Simulation summary

[DFT-r2SCAN] chalcopyrite CdGeP2 (space group I-42d): relative energy of the α-NaFeO2-type phase = 309 meV atom⁻¹
[DFT-r2SCAN] chalcopyrite-type ZnSiP2: relative energy of the α-NaFeO2-type phase = 430 meV atom⁻¹
[r²SCAN+rVV10] chalcopyrite CdSnAs2 (space group I-42d): relative energy of the α-NaFeO2-type phase = 133 meV atom⁻¹
[DFT-r2SCAN] Ga2GeS (space group I-42d): relative energy of the α-NaFeO2-type phase = 295 meV atom⁻¹
[DFT-r2SCAN] In2SiTe (space group I-42d): relative energy of the α-NaFeO2-type phase = 202 meV atom⁻¹
[DFT-r2SCAN] chalcopyrite CdSnSb2, type: NaFeO2: relative energy of the α-NaFeO2-type phase = 133 meV atom⁻¹